r2SCAN on HSE06 geometries gives the Sc_Hf–Mg_Hf complex in baddeleyite-type HfO2 (charge 0, spin 1/2, about C1 symmetry, nucleus: O with 1 O at 1.33 Å, 1 Mg at 2.28 Å and 1 Hf at 2.31 Å, 1.33 Å from the atom with the most spin) (remark: in a test radical the isotropic part was over 25% off the all-electron value) an isotropic ¹⁷O hyperfine coupling a of -55.9 MHz and an axial ¹⁷O hyperfine coupling b (A∥ = a + 2b) of -70.7 MHz. HSE06 gives the Cu_i–Ca_Al complex in alpha-Al2O3 (charge +2, spin 1, about C1 symmetry, nucleus: O with 4 Al at 1.90 to 2.14 Å and 1 Cu at 1.92 Å, 1.92 Å from the atom with the most spin) an isotropic ¹⁷O hyperfine coupling a of -18.8 MHz, an axial ¹⁷O hyperfine coupling b (A∥ = a + 2b) of -14.3 MHz, a quadrupole coupling eQVzz/h of ¹⁷O of -3.10 MHz, a field-gradient asymmetry η of 0.84, a net spin on the atom (in its Voronoi cell) of 0.149 electrons and a net s spin on the atom (in its PAW sphere) of 0.006 electrons.